Ti–O bond cleavage by H3PO4 in the titanium silicate cluster model Ti(OH)3-OSi(OH)3 in aqueous solution (explicit solvation by 3 further H2O, 1 mol dm⁻³ etchant, mechanism in which the metal first coordinates the new ligand) was studied in PBE0-D3(BJ)/SMD//B3LYP-D4 (remark: this method missed its lab check; includes the metal's uptake of water; the metal may hold too few waters; forms with a further bridge, which can be much lower, were left out), where its ΔG of INT3 vs. separated reactants (bond intact, new ligand other than H2O on the metal, 25 °C) equals -5.8 kJ/mol, its free energy of the Ti–O bond-breaking transition state TS4 relative to the isolated reactants at 25 °C equals 7.6 kJ/mol and its relative Gibbs energy of the post-reaction complex (25 °C, separated reactants as zero) equals -14.1 kJ/mol.
The etch step HBr(g) → Br (on 1 Si) + H (on 1 N) (HBr splitting its H-Br bond, starting over Si and N) on pristine (10-10) facet of β-phase Si3N4 (1.32 nm² slab model) was studied in rev-vdW-DF2//r2SCAN+rVV10 (remark: not checked against measurements), where its barrier height ΔE‡ above the adsorbed pre-reaction complex equals 0.24 eV, its ΔETS vs. isolated reactants equals -0.47 eV and its reverse activation energy equals 1.56 eV.
A surface Ge atom (bonded to 3 Si, and to C of the adsorbate; 1.9 Å below the adsorbate-free surface's top heavy atom) beside reacted GaEt3 (split into C4H10ClGa (with Cl from the slab, on Cl) and C2H5 (on Ge)) on Cl-terminated Si0.5Ge0.5(100)-(2×1) (one Cl per dimer atom) (coverage 0.82 × 10¹⁴ cm⁻²) was studied in r2SCAN ΔSCF on r2SCAN+rVV10 geometries (remark: its lab check passed, but had no case like this; one random arrangement of the alloy; a 3p hole stands in for the 3d one; other products may be lower), where its Ge 3d5/2 BE (vs. E_vac of the adsorbate-free surface, one-point calibration to experiment) equals 35.00 eV, its Ge 3d5/2 binding energy shift relative to the substrate peak equals 0.02 eV, its initial-state term of ΔEB(Ge 3d5/2) relative to the substrate line equals -0.16 eV and its final-state component of the Ge 3d5/2 CLS (referenced to the substrate line) equals 0.18 eV.
Ge (Fd-3m) with Cd on 1.56% of the Ge sites (6.8×10²⁰ cm⁻³) (periodic array of neutral dopants, at the undoped r2SCAN lattice, no spin-orbit coupling, conduction band edge taken at L) was studied in LAK on r2SCAN geometries (remark: not checked against measurements; the band is ill-defined at some k-points; the mass is rough, as the band is strongly mixed), where its band velocity at the Fermi surface normalized to the undoped band's (corrected for the dopant array's band folding) equals 0.92.
Within r2SCAN meta-GGA, vacancy-mediated migration of Os in Rh (space group Fm-3m) (replacing rhodium, with a rhodium-site vacancy as its partner) is found to have an osmium Bader net charge in the minimum-energy state of 0.17 e, a magnetic moment of Os in the lowest-energy state of 0 Bohr magnetons, a defect relaxation volume in the ground state of -4.7 Å3 and a shortest Os-Rh distance in the lowest-energy state of 2.65 Å.
Within PBEsol on HSE06 geometries, a defect pair of a F atom occupying an O lattice site and a vacancy on the O sublattice (FO–VO) in A-type La2O3 (charge -3, spin 1, on the O site with 6 La at a mean 2.73 Å and the O site with 4 La at a mean 2.39 Å, about C1 symmetry, nucleus: La with 6 O at 2.41 to 3.16 Å, 3.75 Å from the atom with the most spin) (remark: hardly checked against measurements for such a metal; the ground state is unsure; the orbital term is left out, and may be large; the isotropic part lacks core polarization) is found to have an isotropic HFCC for lanthanum-139 of 39.6 MHz and a ¹³⁹La dipolar hyperfine term A_dip (A∥ = A_iso + 2A_dip) of 6.00 MHz.
Within HSE06 hybrid DFT, a substitutional Ca impurity (CaC) in cubic diamond (C) (zero net charge) (remark: rough, as its electronic state depends on the k-points) is found to have a minimum principal value of the onsite force-constant tensor Φii of the calcium atom of 20.9 eV/Å², an on-site force constant of Ca along the intermediate principal axis of 32.4 eV/Å² and a largest eigenvalue of the on-site force-constant matrix of Ca of 64.9 eV/Å².
an anatase TiO2 supercell of 16 formula units with 1 Nd substituting for Ti and 1 F for O (most stable of the configurations tested, unstressed, P1 space group, axes in the ideal anatase setting with a ≤ b) was studied in PBEsol on r2SCAN+rVV10 geometries (remark: not checked against measurements), where its average titanium Born charge along a equals 6.25 e, its ⟨Z*bb⟩ of Ti equals 6.35 e, its ⟨Z*cc⟩ of Ti equals 5.57 e, its average neodymium Born charge along a equals 3.77 e, its ⟨Z*bb⟩ of Nd equals 4.72 e and its ⟨Z*cc⟩ of Nd equals 4.42 e.
The band of the Si-O stretch of O bonded to Hf and Si (mixed with the Hf-O stretch of O bonded to Hf and Si; one mode per cell) at the reacting site after the step O-H* + HfCp(NMe2)3 → O-Hf(C5H5)(NMe2)2* + HNMe2 on (101)-oriented alpha-cristobalite SiO2 with 4.9 Q3 Si-OH surface sites per nm² (A_cell = 1.6 nm²) was studied in r2SCAN+rVV10 (remark: such values missed their lab check in r2SCAN+rVV10; the product may have lower forms), where its harmonic wavenumber equals 1057 cm-1 and its harmonic freq. (deuterated, H → D) equals 1056 cm-1.
Al/Au(111) (single adatom, 3% biaxial tensile strain) was studied in transition-state theory on PBEsol with r2SCAN+rVV10's prefactor (remark: not checked against measurements; the adatom is metastable, as it's lower once it enters or rearranges the surface; the prefactor is assumed, and may be tenfold off; only a scale, as the barrier is under 3 kT), where its Γex per path for adatom exchange with a surface atom at 400 °C equals 5.1e+11 s⁻¹.
Co(EtCp)2 adsorbed on Co/Si-terminated CoSi2(110) was studied in detailed balance with unit sticking on rev-vdW-DF2 (remark: this method missed its lab check on binding energies), where its log10 of the desorption rate constant in s⁻¹ at 200 °C equals 1.6, its log10 of the desorption rate constant in s⁻¹ at 300 °C equals 4.6 and its log10 of the desorption rate constant in s⁻¹ at 400 °C equals 6.7.
Within r2SCAN+rVV10, the ligand transfer F* + AlCl(CH3)2 → CH3* + AlFCl(CH3), which hands CH3 to a top Sc atom (originally bonded to 5 F; already with 2 CH3 in place of as many F) on ScF3(100) at its fivefold site (A = 1.62 nm² per surface cell) (remark: other bonds change too; the product has a lower form) is found to have a zero-point energy correction to the reaction energy, from separated reactants to separated products of -0.01 eV.
Within BEEF-vdW on rescaled rev-vdW-DF2 geometries, a subsurface F interstitial at the Ir(211) stepped surface (1.4 F nm⁻², minimum-energy site for 2.15 Å ≤ depth ≤ 4.3 Å) (remark: the same calculation in rev-vdW-DF2 missed its lab check on pure metals; metastable, as a structure with a displaced host atom lies over 1 eV lower) is found to have a reaction energy for HF(g) → F(absorbed) + ½ H2(g) (negative if exothermic) of 6.51 eV and a ΔE relative to on-surface F of 6.87 eV.
Within RPBE on rescaled r2SCAN geometries, a freestanding 2.97-nm-thick (110)-oriented thin film of AuAl2 (space group Fm-3m) (14-monolayer film, J ∥ [001], 300 K) (remark: not checked against measurements) is found to have a G_ball/W of 23.8 G₀/nm, a Sharvin conductance per unit area of 0.613 ×10¹⁵ S/m², a specific ballistic conductance (G/A) divided by its bulk value of 0.843 and a conductivity relative to bulk at the same constant relaxation time of 0.612.
Within HSE06 hybrid DFT, an Os atom occupying a Ti lattice site (OsTi) in rutile TiO2 (charge -1, spin 1/2, about C2h symmetry, nucleus: Os with 6 O at 2.00 to 2.06 Å, part of the defect and with the most spin) (remark: transition-metal guests' couplings missed their lab check; much of the isotropic part may be the PAW potential's error; the PAW potential made test molecules' isotropic parts too large; the orbital term is left out, and may be large; the isotropic part lacks core polarization; in a test radical the isotropic part was over 25% off the all-electron value) is found to have a ¹⁸⁹Os isotropic hyperfine coupling constant of -330 MHz.
Within rev-vdW-DF2, the reaction NiCp2(g) + 25 O3(g) → Ni(s) + 10 CO2(g) + 25 O2(g) + 5 H2O(g) (remark: this method missed its lab check, putting depositions too far uphill) is found to have an electronic energy of reaction of -86.53 eV, a reaction free energy at 200 °C with each gas at 1 bar of -95.58 eV, a reaction free energy at 300 °C with each gas at 1 bar of -97.58 eV and a reaction free energy at 400 °C with each gas at 1 bar of -99.52 eV.